Simulation summary

| Crystal | Symmetry | Method | Result |
|---|---|---|---|
| HfZr3N4 | Cmmm, no. 65 | r²SCAN | volume 12 Å³ per atom |
| Fe2SeTe | P-6m2, no. 187 | PBEsol | lattice constant a 3.879 Å; lattice constant c 4.936 Å; density 8.216 g/cm³; mean distance to the nearest neighbour 2.454 Å; shortest distance from Te to its first shell of neighbours 2.586 Å; longest distance from Te to its first shell of neighbours 2.586 Å |